| crystal | symmetry | case | method | remark | result |
|---|---|---|---|---|---|
| free-standing (01-11) film of 6 cation layers cut from hexagonal (P-3m1) La2O3 | - | orientation referred to a 3.9 Å × 3.9 Å × 6.1 Å cell, 2×1 periodic cell, after adsorption of 3 H$_2$O per 55 Å² on each face | one-shot HSE06 on r2SCAN+rVV10 orbitals and geometries | not checked against measurements; sensitive to the arrangement of H; the k-mesh can miss a band edge | electron affinity (from the bulk band edge, mean of both faces) 0.73 eV |
| gaseous SnH2Et2 | - | name: diethyldihydridotin | binary-encounter-Bethe (BEB) theory on Hartree-Fock orbitals with an ωB97M-V threshold | not checked against measurements | total electron-impact ionization cross section at 70 eV 15.9 Å²; total electron-impact ionization cross section at 100 eV 15.1 Å²; total electron-impact ionization cross section at 200 eV 11.7 Å²; total electron-impact ionization cross section at 500 eV 6.66 Å²; total electron-impact ionization cross section at 1000 eV 4.00 Å² |
| amorphous Al$_2$O$_3$ with 7.2×10¹⁴ OH/cm² | - | reaction O-H* + Ru(cymene)(chd) → O-Ru(chd)(cymene·H)* (Ru(cymene)(chd) = (1,3-cyclohexadiene)(p-cymene)ruthenium), lateral cell area 1.11 nm², under 10 Pa of gas | transition-state theory on optB88-vdW//r2SCAN+rVV10 | r2SCAN+rVV10 missed its lab check on sticking probabilities; a lower path may exist; an approximate top, which may be no true saddle; crowded by its periodic images; includes a surface proton's move; one patch of a glass that a learned potential made; the product can fall back, so it assumes a further step that takes 1 s; the slab has a lower form | log10 of the net rate per site in s⁻¹, ignoring competing reactions (150 °C) -14.2; log10 of the net rate per site in s⁻¹, ignoring competing reactions (250 °C) -13.0; log10 of the net rate per site in s⁻¹, ignoring competing reactions (350 °C) -13.4; log10 of the net rate per site in s⁻¹, ignoring competing reactions (450 °C) -13.8 |
| wurtzite GaN doped with Mg on 6.25% of cation sites and charge-compensated by vacancies on 2.08% of the N sites | - | fully relaxed, single Ga$_{45}$Mg$_3$N$_{47}$ SQS | r2SCAN+rVV10 | - | density 5.832 g/cm³; effective polar phonon frequency (perpendicular to c) 550 cm-1; effective polar phonon frequency (along c) 525 cm-1 |
| filled skutterudite LaRu$_4$Sb$_{12}$ | - | r2SCAN-relaxed structure | r2SCAN + Boltzmann transport with a constant relaxation time | this method missed its lab check on Hall coefficients for a constant mean free path | ordinary weak-field Hall coefficient at 295 K (negative if electron-like) 22.7 ×10⁻¹⁰ m³/C |
| aqueous-phase Si–O bond scission in the SiO$_2$ cluster model Si(OH)$_2$F-OSiH$_3$ by HF in the presence of HCl | - | with 3 extra water molecules treated explicitly, 1 mol L⁻¹ preassembled etchant, via an associative pathway | r2SCAN-D4/SMD//B3LYP-D4 | this method missed its lab check | Gibbs energy of the reactant complex relative to the separated reactants (25 °C) 12.0 kJ/mol; Gibbs energy of the first transition state relative to the separated reactants (Si-F forms and H transfer, 25 °C) 42.1 kJ/mol; Gibbs energy of the first intermediate relative to the separated reactants (adduct, 25 °C) 19.7 kJ/mol; Gibbs energy of the second transition state relative to the separated reactants (H transfer, 25 °C) 28.1 kJ/mol; Gibbs energy of the second intermediate relative to the separated reactants (adduct, 25 °C) 32.7 kJ/mol; Gibbs energy of the product complex relative to the separated reactants (25 °C) 4.0 kJ/mol |
| dissociation of BClI into BI and Cl in the gas phase | - | - | r2SCAN-D4//ωB97X-D3(BJ) | not checked against measurements | bond dissociation energy at 0 K 4.11 eV |
| hydrolytic cleavage of the indium–arsenic bond of the InAs model compound In(OH)$_2$(H$_2$O)-AsH$_2$ facilitated by aqueous NH$_3$ | - | 3 extra explicit H2O, [etchant] = 1 M, incoming ligand coordinates to the metal first | r2SCAN-D4/SMD//B3LYP-D4 | this method missed its lab check; in ωB97M-V/SMD it lies below a neighboring minimum, so is no barrier from that side; includes the metal's uptake of water; the metal may hold too few waters | Gibbs energy of the fourth transition state relative to the separated reactants (In-As breaks, 25 °C) 33.4 kJ/mol |
| amorphous Si$_3$N$_4$, surface groups: 4.3 NH$_2$/nm² + 4.3 NH/nm² | - | trichloro(cyclopentadienyl)hafnium adsorbed on a full inhibitor layer of acetic acid (bound by AcOH + NH2* → C2H3O2* + NH3; 4.3 per nm²), less one molecule per cell,, in-plane cell area 1.16 nm² | rev-vdW-DF2//r2SCAN+rVV10 | not checked against measurements; one patch of a glass that a learned potential made; the slab has a lower form | molecular adsorption energy (negative if bound) -1.17 eV |
| gas-phase dissociative electron attachment e⁻ + Et2S → CH3CH2SCH2CH2 + H⁻ | - | parent molecule: diethyl sulfide | ωB97M-V//ωB97X-D3(BJ) | not checked against measurements | thermochemical threshold energy at 0 K 3.49 eV |
| cyclo[C(CH$_2$CH$_3$)CH$_2$CH$_2$CH$_2$CH]_ads → cyclo[C(CH$_2$CH$_3$)CH$_2$CH$_2$CHCH]_ads + H_ads at the Al/Ir-terminated IrAl(110) surface | - | - | rev-vdW-DF2 | this method missed its lab check | activation barrier from the adsorbed reactant 0.74 eV; energy of the transition state relative to the gas-phase reactant -0.50 eV |
| Sr-doped m-HfO$_2$ (P21/c), 3.12 cat% Sr, with 1.56% compensating O vacancies | - | in-plane lattice fixed to the polar phase's (111) plane at +3% biaxial strain, most stable orientation of this phase, one Hf$_{31}$SrO$_{63}$ special quasirandom structure | r2SCAN+rVV10 | - | mean Bader charge of Sr 1.59 e; mean Bader charge of Hf 2.72 e; mean Bader charge of O -1.36 e |
| interstitial Ru in amorphous In$_2$O$_3$ | - | charge state +4, averaged over cells | DFT (r2SCAN) | not checked against measurements; a learned potential made the glass; charge or spin leaves the guest in some cells; an electronic state is unsure; a saddle is unconfirmed; a lower path may be missing | barrier to migrate 10 Å from its lowest site 5.09 eV |
| interstitial H in amorphous In-Zn oxide (In:Zn = 5:1) | - | 174-atom sample no. 1 | HSE06 (relaxed in HSE06) + transition-state theory with r2SCAN prefactors | a learned potential made the glass; the activation energy is too high, to judge by measurements | log10 of the defect's diffusivity in cm²/s (charge +1, at 100 °C) -17.0; log10 of the defect's diffusivity in cm²/s (charge +1, at 200 °C) -13.9; log10 of the defect's diffusivity in cm²/s (charge +1, at 300 °C) -11.9; log10 of the defect's diffusivity in cm²/s (charge +1, at 400 °C) -10.5 |
| YNi$_2$Al$_3$ | #191 | r2SCAN-relaxed structure | LAK | - | product ρλ of resistivity and mean free path (constant mean free path, along a) 19.9 ×10⁻¹⁶ Ω m²; product ρλ of resistivity and mean free path (constant mean free path, along c) 14.2 ×10⁻¹⁶ Ω m²; product ρλ of resistivity and mean free path (constant mean free path, from the conductivity's mean over directions) 17.5 ×10⁻¹⁶ Ω m² |
| beryllium-doped InP (F-43m) with a dopant concentration of 3.1×10²⁰ atoms/cm³ (1.56% of the indium replaced) | - | host at its undoped r2SCAN+rVV10 lattice constants, with regularly spaced neutral dopants | DFT (r2SCAN) | not checked against measurements | mean linear lattice strain if the cell were freed -0.252 %; linear lattice strain per dopant density -8.21 Å³; theoretical change in the band gap from the dopants' lattice strain alone 0.044 eV |
| CH$_3$C(CH)NCCHN on the Al/Co-terminated (110) surface of CoAl | - | - | rev-vdW-DF2 | - | shortest bond from adsorbate C to surface Co 1.96 Å; shortest bond from adsorbate C to surface Al 1.96 Å; shortest bond from adsorbate N to surface Al 1.88 Å; shortest bond from adsorbate N to surface Co 1.94 Å; longest C-C bond length within the adsorbate 1.50 Å; longest C-N bond length within the adsorbate 1.43 Å |
| interstitial O$_2$ molecule in 2:1:1 amorphous In-Ga-Zn oxide (ratio In:Ga:Zn) | - | at a site next to a void, relaxing in charge state 0 to triplet O$_2$ with one O–Zn bond of 2.43 Å and the other O not bonded to any metal | hybrid DFT (HSE06) | a learned potential made the glass; not checked against measurements, and a related check on crystals missed; one site in one model | transition level below conduction band (0/-2) 0.47 eV; transition level below conduction band (0/-1) 0.11 eV; transition level below conduction band (-1/-2) 0.83 eV |
| electron-impact dissociative attachment of BCl$_3$(PH$_3$) gas forming BCl$_2$(PH$_3$) and Cl⁻ | - | - | B2GP-PLYP-D3(BJ)//ωB97X-D3(BJ) | not checked against measurements | thermochemical threshold energy at 0 K 0.90 eV |
| the aqueous cleavage of the Si-F bond of Si(SiH3)3-F (a cluster model of silicon after a halogen's etch) by OH⁻ | - | 1 further explicit water, etchant at 1 mol/L, associative path | ωB97M-V/SMD//B3LYP-D4 | this method missed its lab check; with so few waters the separated reactants lie too high, so the etchant seems too reactive | Gibbs energy of the reactant complex relative to the separated reactants (25 °C) 26.8 kJ/mol; Gibbs energy of the intermediate relative to the separated reactants (adduct, 25 °C) -42.8 kJ/mol; Gibbs energy of the second transition state relative to the separated reactants (Si-F breaks, 25 °C) -38.0 kJ/mol; Gibbs energy of the product complex relative to the separated reactants (25 °C) -51.3 kJ/mol |
| clean (110) surface of AlAs | - | reaction In (adatom) + Al (top layer) → In (top layer) + Al (adatom) (an adatom's exchange into the top layer), in-plane supercell area 1.36 nm² | transition-state theory on r2SCAN+rVV10 | not checked against measurements | log10 of the rate constant of crossing the barrier in s⁻¹ (400 °C) 0.3; log10 of the rate constant of crossing the barrier in s⁻¹ (550 °C) 2.6; log10 of the rate constant of crossing the barrier in s⁻¹ (700 °C) 4.2 |
| the aqueous cleavage of the Ge-O bond of Ge(GeH3)3-OGeH3 (a cluster model of germanium's native oxide) by OH⁻ | - | 3 further explicit waters, etchant at 1 mol/L, associative path | LC-ωPBE-D3(BJ)/SMD//B3LYP-D4 | this method missed its lab check; the change with temperature is unreliable; rough, as its top isn't a saddle | log10 of the Eyring rate per bond in s⁻¹ (80 °C, 1 mol/L of etchant) 5.6 |
| HCOOH* dissociation to CHOH* and O* on the Ru(0001) surface with 1.9 preadsorbed EtCp ligands per nm² | - | slab cell with a surface area of 1.59 nm² | harmonic transition-state theory on RPBE//rev-vdW-DF2 | - | log10 of the forward rate constant in s⁻¹ (200 °C) -0.5; log10 of the forward rate constant in s⁻¹ (300 °C) 1.7; log10 of the forward rate constant in s⁻¹ (400 °C) 3.3 |
| Rh(111) with 4.0 F/nm² on the terrace | - | etch step *RhF2 + *F → RhF3(g) (the Rh is an adatom, and takes F from the terrace), 0.99 nm² slab cell | RPBE//r2SCAN+rVV10 | not checked against measurements; its electronic state is in doubt; r2SCAN+rVV10's magnetism here may be an artefact; the open-shell product is less sure | overall barrier (largest rise from any state to a later one, desorption included) 2.19 eV |
| H-precovered Si$_{0.75}$Ge$_{0.25}$(001)-(2×1), reaction site excepted, under −1.0% epitaxial strain to match Si | - | reaction Ge2H6(g) → GeH3* + GeH3* (dissociative adsorption) at the two atoms of one dimer (bare Ge and bare Ge), in-plane supercell area 2.36 nm² | HSE06-D3(BJ)//r2SCAN+rVV10 with a ωB97M-V cluster correction | not checked against measurements; one random arrangement of the alloy; other bonds change too; the product isn't quite the equation's | reaction energy (from the separated reactants to the product) -0.83 eV |
| AlN (wurtzite), Lu content 41.7% of cation sites | - | fully relaxed, single Al$_{28}$Lu$_{20}$N$_{48}$ SQS | r2SCAN+rVV10 | the same calculation in HSE06 missed its lab check | theoretical band gap (counting any defect levels) 3.31 eV |
| the gas-phase dissociative ionization e⁻ + RuF2(CO)2 → RuF(CO)2 + F⁺ + 2 e⁻ | - | - | PBE0-D3(BJ)//ωB97X-D3(BJ) | not checked against measurements; a ground state's spin is unsure | thermochemical threshold energy at 0 K 20.63 eV |
| amorphous InGaZnO_x (In/Ga/Zn molar ratio 2/1/2) | - | O atom (bonded to 1 In, 1 Ga and 1 Zn; to 1 In, 1 Ga and 2 Zn without the defect; 3.17 Å from the defect) at an O vacancy holding one H (charge +1; as H on metal; the missing O was bonded to 3 In and 1 Zn; nearest metals Zn at 1.8 Å, In at 2.2 Å, In at 2.4 Å, In at 2.6 Å and In at 3.2 Å) | LAK on r2SCAN geometries | such values missed their lab check; a learned potential made the glass | quadrupole coupling C_Q of ¹⁷O -3.43 MHz |
| alpha-aluminum fluoride | - | ruthenium in an interstitial position | DFT (r2SCAN) | the spin is unsure; a lower state may be missing; the guest may have taken a host atom's site | unpaired electrons (charge +4) 2; unpaired electrons (charge +3) 1; local moment on the Ru atom (charge +4, in its PAW sphere) 1.65 μB; local moment on the Ru atom (charge +3, in its PAW sphere) 0.91 μB |
| self-adatom on bcc W(111) | - | non-reconstructed surface | DFT (PBEsol) | not checked against measurements; this ideal face wouldn't be stable in equilibrium | formation energy (against the bulk) 0.19 eV |
| BN | F-43m | interstitial Cu, charge -1 | HSE06 (partly with r2SCAN force constants) + T-matrix | not checked against measurements; the defect's scattering is probably a little low; a weak resonance can come from the cell's size; from a small supercell, whose images affect the defect strongly | resonant phonon-scattering frequency 5.3 THz |
| zirconium disilicide | #63 | random distribution of interstitial oxygen, N$_{defects}$/N$_{sites}$ = 11.8/100, static ions, directional average | LDA + Kubo-Greenwood on PBEsol geometries | not checked against measurements | residual resistivity 162 μΩ cm; residual resistivity per defect concentration 14 μΩ cm per % of sites |